Task: estimate the r2SCAN+rVV10 result for Cs10MnGa9O20(OH)4 (space group P1).
Answer: energy of formation -1.87 eV per atom

Q: What does r2SCAN give for Be5CN2 (space group R-3m)?
A: The density is 2.35 g/cm³, the energy above competing phases is 119 meV/atom and the cohesive energy is 5.27 eV/atom.